compound & system & functional & remark & infrared intensity per cell for polarization perpendicular to the surface [km/mol] \\
\hline
α-cristobalite SiO$_{2}$(101) slab bearing 4.9 single silanols (≡Si-OH) per square nanometer of surface & band of the symmetric C-H stretch of CH3 bonded to Ga (2 modes per cell) at the reacting site after the step O-SiMe3* + GaMe3 → O-GaMe2* + SiMe4 (earlier: SiMe3(NMe2) binds at O-H and loses NMe2 as HNMe2), simulation cell of 1.6 nm² & r2SCAN+rVV10 & not checked against measurements; the product may have lower forms & 3.0 \\